First-principles data

## baddeleyite-type hafnium oxide, Mg_{Hf} center, charge -2
r2SCAN meta-GGA results
remark: such values missed their lab check, which had only other elements; the frozen core may make Hf's shifts 10 to 20% too large
Hf 4f XPS binding energy shift from the pristine host (initial-state approximation, one atom 3.2 Å away from the defect center): -0.58 eV
mean Hf 4f BE shift vs. defect-free bulk in the initial-state approximation (2 atoms 3.4 Å from the defect centre, lower-valued of 2 groups at this distance): -0.56 eV
mean Hf 4f BE shift vs. defect-free bulk in the initial-state approximation (2 atoms 3.4 Å from the defect centre, higher-valued of 2 groups at this distance): -0.45 eV
Hf 4f XPS binding energy shift from the pristine host (initial-state approximation, one atom 3.5 Å away from the defect center): -0.47 eV
Hf 4f XPS binding energy shift from the pristine host (initial-state approximation, one atom 3.6 Å away from the defect center): -0.50 eV

## carbon at the coincidence-lattice interface of molybdenum (110) with the nitrogen-terminated (0001) face of WC-type TaN, most stable interstitial site, one solute atom per 1.05 nm², matched at 15:14 surface cells, rotated by 0.4°, TaN strained by 1.4% and -0.7%
r2SCAN meta-GGA results
remark: not checked against measurements; an idealized interface, with no sites tried inside the TaN
ΔE_seg from a bulk Mo interstitial site (negative = attractive): -2.09 eV

## aqueous conversion of [VO2(C2H4NO2)(H2O)] (distorted trigonal bipyramidal, singlet, ligand bound by 1 amine N and 1 carboxyl O) to [VO2(C2H5NO2)(OH)] (tetrahedral, singlet, ligand bound by 1 carboxyl O, protonated at amine N), balanced by liquid water; ligand, in any protonation state: glycinate
ωB97M-V/SMD//B3LYP-D4 with no outer waters results
remark: not checked against measurements
change in standard Gibbs free energy at 25 °C: -2.2 kJ/mol

## loss of one H atom from adsorbed COOH to the surface, forming CO2* and H*, on Si-terminated NbSi2(10-12)
rev-vdW-DF2 results
remark: not checked against measurements; the surface itself rearranges
ΔE_rxn (species adsorbed separately): -0.24 eV

## FeB-type hafnium monosilicide, r2SCAN structure, axes b < c < a
DFT (PBEsol) results
G/A (ballistic) across (001): 0.231 ×10¹⁵ S/m²
G/A (ballistic) across (100): 0.242 ×10¹⁵ S/m²
G/A (ballistic) across (010): 0.256 ×10¹⁵ S/m²
G/A (ballistic) across (110): 0.249 ×10¹⁵ S/m²
G/A (ballistic) across (101): 0.241 ×10¹⁵ S/m²
G/A (ballistic) across (011): 0.252 ×10¹⁵ S/m²

## A15 Ta3Sn, r2SCAN structure
LAK results
G/A (ballistic) across (001): 0.613 ×10¹⁵ S/m²
G/A (ballistic) across (110): 0.648 ×10¹⁵ S/m²
G/A (ballistic) across (111): 0.653 ×10¹⁵ S/m²

## amorphous Si3N4 with 4.3 NH2 and 4.3 NH per nm² versus amorphous SiO2 with 4.1 OH per nm², initial uptake of (benzene)(1,3-cyclohexadiene)ruthenium with no inhibitor, precursor at 10 Pa
transition-state theory on rev-vdW-DF2//r²SCAN+rVV10 (no better than guessing on published processes) results
remark: this method missed its lab check on sticking probabilities; first steps on ideal surfaces, not a film's selectivity; one patch of a glass that a learned potential made; the limits are for a further step that takes 1 s or no time; the slab has a lower form; this approach missed its lab check on selectivity; uptake on Si3N4 may be too low; uptake on SiO2 may be too low
lower bound of log10 of the Si3N4-to-SiO2 uptake-rate ratio at 150 °C: -19.0
lower bound of log10 of the Si3N4-to-SiO2 uptake-rate ratio at 250 °C: -18.0
lower bound of log10 of the Si3N4-to-SiO2 uptake-rate ratio at 350 °C: -16.2
upper bound of the log10 uptake-rate ratio of Si3N4 to SiO2 at 150 °C: -9.9
upper bound of the log10 uptake-rate ratio of Si3N4 to SiO2 at 250 °C: -5.3
upper bound of the log10 uptake-rate ratio of Si3N4 to SiO2 at 350 °C: -2.1

## hydroxylated (0001) surface of α-Al2O3 with a bridging OH density of 15.3 nm⁻², reaction O-SiMe3* + NH3 → O-H* + SiMe3(NH2) (inhibitor's displacement; following O-H* + SiMe3(NMe2) → O-SiMe3* + HNMe2; the grafted Si is bonded to one O of the surface), 1.37 nm² cell
r²SCAN+rVV10 results
remark: not checked against measurements
Ea (relative to the adsorbed state): 2.23 eV
energy of the transition state above the separated reactants: 1.73 eV
energy barrier of the reverse surface reaction, from adsorbed products: 1.89 eV

## shorted ferroelectric capacitor with P4mm BaTiO3(001) meeting the terminal Rh plane of RhAl(001) at both interfaces, 17 cation planes thick, ending in BaO, CsCl-type RhAl strained to fit the film, abrupt single-domain model
RPBE on r²SCAN+rVV10 geometries results
remark: not checked against measurements; the electrode is strained by up to 5.7%
normal component of the electric field within the film (negative if directed against the polarisation): 0.2 MV/cm

## the reaction Ru(CH2CHCHCH2)(PhEt)* → Ru(CH2CHCHCH2)* + PhEt* on Ru(10-11), PhEt: ethylbenzene
harmonic transition-state theory on r²SCAN+rVV10//rev-vdW-DF2 results
remark: the same calculation in rev-vdW-DF2 missed its lab check on barriers; the barrier may be too low, as DFT didn't follow the whole path; the barrier may be far too high, as the path may not begin at the reactant's lowest pose
log10 of the forward rate coefficient in s⁻¹ at 200 °C: 7.3
log10 of the forward rate coefficient in s⁻¹ at 300 °C: 8.2
log10 of the forward rate coefficient in s⁻¹ at 400 °C: 8.9
log10 of the reverse reaction rate per site in s⁻¹ at unit coverages and 300 °C: 4.8
log10 of the reaction probability per gas-surface collision at 300 °C: 0.0

## boron-doped wurtzite AlN (8.33% of cation sites), (0001) film at 0% biaxial strain, one quasi-random Al44B4N48 cell
DFT-LDA results
remark: the same calculation in r2SCAN+rVV10 missed its lab check
squared thickness-mode coupling factor k_t²: 6.9 %

## InGaZnO4 (amorphous), Zn atom (bonded to 3 O; to 4 O without the defect; 1.56 Å from the defect) at an O vacancy (charge 0; the missing O was bonded to 3 In and 1 Zn; nearest metals Zn at 1.6 Å, In at 1.6 Å, In at 2.3 Å, In at 2.5 Å and Ga at 3.6 Å)
r2SCAN meta-GGA results
remark: such values missed their lab check; a learned potential made the glass
⁶⁷Zn quadrupolar coupling constant C_Q: -16.6 MHz
EFG asymmetry parameter η: 0.65

## gas-phase reaction NiBr2 + SiH4 → NiHBr + SiH3Br
CCSD(T)//PBE0-D3(BJ) results
remark: not checked against measurements; the saddle lies below the separated products; the program warned about an electronic state; a large T1 diagnostic; oxidative addition wasn't searched
ΔH‡ (298 K), one step, relative to separated reactants: 58.7 kJ/mol

## [Cd(SO4)(H2O)5](aq), octahedral, singlet, ligand bound by 1 sulfuryl O; ligand, in any protonation state: sulfate
ωB97M-V/SMD//B3LYP-D4 with 12 explicit outer waters results
summed IAO partial charge of the outer waters: 0.09 e

## gas-phase reaction HfBr2 → HfBr + Br
PBE0-D3(BJ) results
remark: not checked against measurements; spin-orbit coupling is treated only roughly
bond-breaking enthalpy at 298 K: 454.3 kJ/mol
reaction entropy at a temperature of 298 K and a pressure of 1 bar: 121 J/(mol K)

## gas-phase dissociative ionization e⁻ + HtBu-amd → (CH3)3CNHC(CH2)NC(CH3)3 + H⁺ + 2 e⁻, parent molecule: N,N'-di-tert-butylacetamidine
B2GP-PLYP-D3(BJ)//ωB97X-D3(BJ) results
remark: this method's mean absolute error is over its lab check's limit
thermodynamic threshold energy at 0 K: 17.62 eV

## gaseous Mo(EtCp)(CO)2, name: dicarbonyl(ethylcyclopentadienyl)molybdenum
ωB97M-V//ωB97X-D3(BJ) results
remark: spin-contaminated
weight of Mo-centered 4d orbitals in the vertical-ionization hole orbital: 71 %
weight of C-centered 2p orbitals in the vertical-ionization hole orbital: 18 %
weight of O-centered 2p orbitals in the vertical-ionization hole orbital: 7 %
RMS radius of the vertically ionized orbital: 1.7 Å

## the gas-phase dissociation SiF2BrI⁺ → SiF2I + Br⁺
ωB97M-V//ωB97X-D3(BJ) results
remark: not checked against measurements
0 K dissociation energy: 5.58 eV

## CaNi2Si (P63/mmc, #194), (0001) top surface, current in that plane and perpendicular to [11-20], single crystal with fully diffuse surfaces
r²SCAN + a Boltzmann size-effect model results
remark: not checked against measurements; its bulk resistivity comes from a calculation that missed its lab check
295 K resistivity of a square nanowire, 5 nm × 5 nm cross-section: 18.3 uOhm cm
295 K resistivity of a square nanowire, 10 nm × 10 nm cross-section: 13.6 uOhm cm
295 K resistivity of a square nanowire, 20 nm × 20 nm cross-section: 11.0 uOhm cm

## gas-phase reaction TiCp(OMe)3 + H2 → TiCpH(OMe)2 + MeOH
r²SCAN-D4//PBE0-D3(BJ) results
remark: not checked against measurements
ΔH‡ (298 K), one step, relative to separated reactants: 136.7 kJ/mol

## tetragonal (P42/nmc) Hf0.5Zr0.5O2 with Nd on 12.5% of the cation sites and compensating vacancies on 3.12% of the O sites, stress-free, one quasi-random Hf14Zr14Nd4O62 cell
r²SCAN+rVV10 results
Bader charge of Nd (average): 2.22 e
Bader charge of Hf (average): 2.73 e
Bader charge of Zr (average): 2.69 e
Bader charge of O (average): -1.37 e

## an O vacancy holding one H in amorphous Ga-Zn oxide (Ga:Zn = 1:1), mean over 4 sites with 1 Ga + 3 Zn around the site
HSE06 hybrid DFT results
remark: a learned potential made the glass; not checked against measurements
ΔEr per H, empty vacancy (charge +2) + H2(g) → filled vacancy (charge +1), Fermi level at the conduction-band minimum, negative = exothermic: -1.47 eV

## gas-phase dissociative ionization e⁻ + MgMe(NH2) → MgMe + NH2⁺ + 2 e⁻
PBE0-D3(BJ)//ωB97X-D3(BJ) results
remark: not checked against measurements
thermodynamic threshold energy at 0 K: 14.48 eV

## Hf0.5Zr0.5O2:Ga,Ta (12.5 and 12.5 cat%, respectively) in the monoclinic P21/c phase, stress-free, one quasi-random Hf12Zr12Ga4Ta4O64 cell
DFT-LDA results
remark: not checked against measurements
tr(ε∞)/3: 5.22

## the gas-phase reaction HfCl4 + HOSiH2OSiH2OH → Hf(OSiH2OSiH2OH)Cl3 + HCl, path: direct proton transfer from the second OH; second reactant: a molecular model of a pair of neighbouring silanols; surface modeled: silica
r²SCAN-D4//ωB97X-D3(BJ) results
remark: not checked against measurements; the saddle lies below the separated products
H(TS) − H(separated reactants) at 298 K on the singlet (S = 0) surface: -66.9 kJ/mol

## the gas-phase reaction AlF3 + NH3 → AlF2(NH2) + HF
ωB97M-V//PBE0-D3(BJ) results
remark: not checked against measurements
reaction enthalpy at 298 K: 72.2 kJ/mol
reaction Gibbs free energy at 298 K and 1 bar: 71 kJ/mol
reaction Gibbs free energy at 500 K and 1 bar: 70 kJ/mol
reaction Gibbs free energy at 700 K and 1 bar: 68 kJ/mol

## TiO2 in the anatase structure with Ti-site substitution of 6 Zr per 8 f.u., one quasi-random cell, stress-free, space group P-1, the ideal anatase cell's axes a ≤ b
PBEsol on r²SCAN+rVV10 geometries results
remark: not checked against measurements
average Born effective charge of Ti along the a axis: 5.89 e
avg. Ti Born effective charge (BEC, bb component): 6.04 e
mean Born effective charge Z*cc of Ti: 5.04 e
average Born effective charge of Zr along the a axis: 5.65 e
avg. Zr Born effective charge (BEC, bb component): 5.65 e
mean Born effective charge Z*cc of Zr: 5.24 e

## amorphous Si3N4 with 4.3 NH2 and 4.3 NH per nm², reaction N-H* + Hf(OtBu)4 → N-Hf(OtBu)3* + tBuOH (Hf(OtBu)4 = tetrakis(tert-butoxo)hafnium) at a full inhibitor layer of acetic acid (bound by AcOH + NH2* → C2H3O2* + NH3; 4.3 per nm²), 1.16 nm² cell
optB88-vdW//r²SCAN+rVV10 results
remark: not checked against measurements; crowded by its periodic images; from a constrained structure, not a true saddle; its edge-sharing tetrahedra may be unusually reactive; one patch of a glass that a learned potential made; the slab has a lower form
activation energy Ea referenced to the adsorbed state: 2.62 eV

## substitutional Cl on the Si site 0.6 Å below the Ni-terminated δ-Ni2Si(100) surface, axes b < a < c, Cl relaxes off the site
r²SCAN+rVV10 on rescaled rev-vdW-DF2 geometries results
remark: the same calculation in rev-vdW-DF2 missed its lab check on pure metals; the clean slab may be magnetic
Cl_Si defect formation energy with chemical potentials fixed by gas-phase HCl minus ½ H2 for Cl and the elemental solid for Si: 0.55 eV

## decomposition of chemisorbed or physisorbed CH3NCH2 to surface-bound CH3NCH and H on Al/Ir-terminated IrAl(110)
rev-vdW-DF2 results
remark: the saddle has no imaginary mode on a rigid slab
C-H bond length in the transition state (breaking bond): 1.30 Å
total net Bader charge of the adsorbed species in the TS geometry: -0.61 e
ZPE correction to the forward barrier: -0.11 eV

## free-standing (-101) slab of monoclinic (P21/c) ZrO2 with 8 cation layers, with 1 × (3 O replaced by 2 N) on each face per 35 Å² cell
HSE06 on r²SCAN+rVV10 geometries results
remark: not checked against measurements; the k-mesh can miss a band edge
mean IE of the two faces: 6.94 eV
EA (average of both surfaces): 2.17 eV
calculated energy band gap (counting any surface states): 4.8 eV

## wurtzite zinc oxide, N_{O} center, charge +2, spin 1/2, about Cs symmetry, nucleus: Zn with 2 O at 1.91 Å, 1 N at 1.93 Å and 2 Zn at 2.75 Å, 1.93 Å from the atom with the most spin
DD-PBE0 on HSE06 geometries results
remark: this charge is never the stable one; the isotropic part lacks core polarization
a_iso(⁶⁷Zn): -19.5 MHz
axial hyperfine parameter b(⁶⁷Zn) (where A∥ = a + 2b): -0.95 MHz